r²SCAN+rVV10 predicts that AlGeTe in P3m1 has a bulk modulus of 32 GPa.
r²SCAN+rVV10 gives a (3 1 0)-oriented surface of La3CBi in #221 (remark: perhaps lowered by a distortion) a surface energy of 0.9 J/m2.
r2SCAN gives a (0 4 1)-oriented surface of NiCu2Au5 in #55 (no spin) a surface energy of 1.1 J/m2.
HSE06 predicts that MgZnSnIrSbO8 in #19 has a formation energy of -1.5 eV/atom.